DFT results

Within r²SCAN, the (010) face of MgV2O6 (No. 12) (6.9-Å-thick slab) is found to have a surface energy of 0.57 J/m².
Within HSE, Al substituting for Sn (Al_Sn) (next to 3 Se) in Sn2SSe (No. 31) (12.5% Al doping) is found to have a theoretical widest gap near the Fermi level of 0.698 eV, a theoretical gap between filled and empty levels of 0.698 eV, a net spin moment of the cell of 1 μB and a largest spin moment on one atom of 0.172 μB.
The (111) face of fluorite CdF2 (9.3-Å-thick slab) was studied in GGA-PBEsol, where its ionization potential equals 8.26 eV. In experiments on CdF2 (Fm-3m), the ionisation energy is 11.7 eV (photoemission threshold, Ar-sputtered and annealed surface, UPS).
The (001) face of monoclinic InGaO3 (No. 12) (11.8-Å-thick slab) was studied in GGA-PBEsol, where its surface energy equals 1.44 J/m².